Simulation summary

Crystal & Space group & Theory & Resistivity rise at 300 K [% per K] & Resistivity at 77 K [μΩ cm] & Resistivity of 8nm wire along best of three axes at 300 K [μΩ cm] & Current weighted mean free path at 300 K [nm] & Drude lifetime at 300 K [fs] & Electronic thermal conductivity by Wiedemann Franz at 300 K [W/(m K)] \\
\hline
tetragonal ThOs2Si2 & No. 139 & r2SCAN & 0.37 & 3.9 & 23 & 7.0 & 12 & 33 \\